First-principles data

Formula  Case  Functional  Remark  Result
clean W(110)  reaction BuCCH → C6H9* + H* (by C-H scission; BuCCH = 1-hexyne), simulation cell cross-section 1.13 nm²  RPBE//r2SCAN+rVV10  r2SCAN+rVV10 missed its lab check on barriers  activation barrier (from the adsorbed state) 1.14 eV; transition-state energy (relative to the separated reactants) -2.10 eV
elementary step CH3CH2CHC* + * → CH3CHCHC* + H* on NbSi2(10-12) with Si termination  -  RPBE//rev-vdW-DF2  not checked against measurements  reaction energy (each species adsorbed separately) -0.09 eV
single-layer Ga2Se3 with an α-In2Se3-type structure  -4% in-plane biaxial strain, relaxed starting from a polar phase, metal coordination number 4 in the lower sublayer and 6 in the upper  r²SCAN  not checked against measurements  lattice constant 3.641 Å; thickness between its outer atomic planes 6.42 Å; height of the middle anion above the metals' mean 0.345 Å; out-of-plane 2D polarization (positive upward) -12.07 pC/m; electrostatic potential step (vacuum above minus below) -1.364 V; mean in-plane 2D stress (positive if tensile) -6.53 N/m
AlH3(N(CH3)3) adsorbed on the Ir(111) surface  -  r2SCAN+rVV10//rev-vdW-DF2  the same calculation in rev-vdW-DF2 missed its lab check on binding energies  harmonic free energy of adsorption at 10 Pa (200 °C) -3.94 eV; harmonic free energy of adsorption at 10 Pa (300 °C) -3.67 eV; harmonic free energy of adsorption at 10 Pa (400 °C) -3.41 eV
amorphous In-Ga-O with In:Ga = 1:2  Ga atom (bonded to 4 O; 3.28 Å from the defect) at interstitial H (charge -1; as a hydroxyl; nearest metals Ga at 2.3 Å, Ga at 2.6 Å, Ga at 2.7 Å, In at 2.8 Å and Ga at 3.1 Å)  r²SCAN  such values missed their lab check; a learned potential made the glass; metals trap two of the electrons, and in HSE06 such forms are almost never as stable as charge +1; includes a lasting rearrangement of the glass  quadrupole coupling C_Q of ⁷¹Ga 18.9 MHz; field-gradient asymmetry η 0.28
zinc blende ZnO with Mg on 25% of the cation sites  stress-free, one quasi-random Zn36Mg12O48 cell  r2SCAN+rVV10  not checked against measurements  energy relative to the wurtzite phase 24.8 meV per formula unit
gaseous CuF(dmap)  name: (1-dimethylamino-2-propoxo)fluorocopper  ωB97M-V//ωB97X-D3(BJ)  -  change in the anion's energy on relaxing from the neutral's geometry -0.58 eV
one Ar atom on free-standing graphene with a divacancy whose 4 rim atoms are replaced by O  -  transition-state theory on r2SCAN+rVV10  not checked against measurements; rough, by a factor of ten or more; no tunnelling  log10 of the rate of crossing the barrier through the sheet in s⁻¹ (per opening, from the gas at 1 bar, 25 °C) -91.6; log10 of the prefactor for crossing the barrier through the sheet in s⁻¹ (per opening, from the gas at 1 bar, 25 °C) 5.3; log10 of the rate of crossing the barrier through the sheet in s⁻¹ (per opening, from the gas at 1 bar, 400 °C) -37.4; log10 of the prefactor for crossing the barrier through the sheet in s⁻¹ (per opening, from the gas at 1 bar, 400 °C) 5.5